ordered AgMg0.5Hg0.5F3 [R-3] was studied in PET-MAD-S 1.6 (machine-learned potential), where its average volume per atom equals 13.8 Å³/atom.
GaInBi2 [R3m] was studied in r2SCAN, where its average volume per atom equals 35.3 Å³/atom.
Within PBEsol, Cd2HgMgS4 [Pmm2] (remark: doubtful) is found to have a static relative permittivity of 10.9.
In the lab, Mo (bcc, Im-3m) shows a density of 10.28 g/cm³ (293 K). Within r2SCAN, Mo [P6/mmm] is found to have a density ρ of 9.992 g/cm3, a mean NN distance of 2.539 Å, a lattice constant a of 4.664 Å, a c-axis lattice parameter of 2.539 Å and an average distance from the Mo site to its first coordination shell of 2.857 Å.
NaScS2 [R-3m] was studied in HSE06, where its E_f equals -1.94 eV per atom.
ordered InP0.5Sb0.5 [C2/m] was studied in HSE06 (remark: doubtful: it includes the strain energy of another functional's geometry), where its E_f equals 0.00 eV per atom.
Nb2Sc5O12 [C2/m] was studied in PBEsol (remark: without LO-TO splitting), where its highest-frequency Γ mode without LO–TO splitting equals 774 cm-1.
CdO [Fm-3m] was studied in LDA, where its near-Fermi-level density of states (DOS, window half-width ≈ 0.4 eV) equals 0.289 states/eV per atom and its largest normal-mode wavenumber at the simulation cell's Brillouin-zone center equals 385.3 cm-1.